Computed values

Within r2SCAN on HSE06 geometries, a tungsten interstitial defect in gallium nitride (GaN) (charge +2, spin 1, about Cs symmetry, nucleus: Ga with 4 N at 1.92 to 1.97 Å, 3.29 Å from the atom with the most spin, mean of 2 alike) (remark: the sign means little, as η is near 1) is found to have an e²qQ/h for ⁶⁹Ga of 12.5 MHz.